Formula & Symmetry & Case & Method & Result \\
\hline
AcNiSi₂ & Cmcm & (110) surface plane & RPBE & RPBE adsorption energy of C 2.23 eV \\
BaAlSi & P4/nmm & - & a learned potential, on a structure that the potential relaxed and DFT didn't & volume after relaxation with a machine-learning interatomic potential instead of DFT 25.63 Å³/atom; formation energy from a machine-learning potential on its own relaxed structure without DFT relaxation -0.353 eV atom⁻¹; MLIP energy above competing phases (MLIP-relaxed structure, no DFT relaxation) 107 meV per atom \\
La₂Fe & P4₂/mnm & - & DFT-PBE & magnetization M 0.00 Bohr magnetons per atom \\
AlWO4 & C2/m & (100) surface & DFT-r2SCAN & surface energy σ 1.72 J/m² \\
yttrium oxyfluoride & Fddd & - & DFT-PBEsol & magnetization M 0.00 Bohr magnetons per atom \\
HgZnGeS₄ & I-4 & (001) surface plane & r2SCAN+rVV10 & ionization energy (IE) calculated with a semilocal XC functional 6.29 eV; semi-local DFT electron affinity (EA) 4.45 eV \\
K₂Cu₉S₆ & Amm2 & - & DFT-r2SCAN & D_calc 4.66 g/cm3; E_coh per atom 3.67 eV atom⁻¹; N(E_F) 0.178 per eV per atom \\
ZrSi2-type LuGe₂ & - & - & DFT-r2SCAN & D_calc 8.88 g/cm3; energy above the convex hull of competing phases 8 meV per atom; E_coh per atom 4.62 eV atom⁻¹; N(E_F) 0.38 per eV per atom \\